DFT results

* amorphous MoO<sub>3</sub> surface bearing 4.1 OH groups per square nanometer, a model of the native oxide on Mo metal, reaction O-[C4H12NSi]* + MoO2Cl2 → O-MoO2Cl* + [C4H12NSi]Cl at a full inhibitor layer of bis(dimethylamino)dimethylsilane (bound by SiMe2(NMe2)2 + H* → SiC4H12N* + C2H7N; 2.0 per nm²), less one molecule per cell,, cell footprint 1.46 nm²: r²SCAN+rVV10 (remark: one patch of a glass that a learned potential made) reacting Si-Cl distance at the transition state 2.39 Å, reacting Mo-O distance at the transition state 2.20 Å, reacting Si-O distance at the transition state 1.97 Å, reacting Mo-Cl distance at the transition state 2.65 Å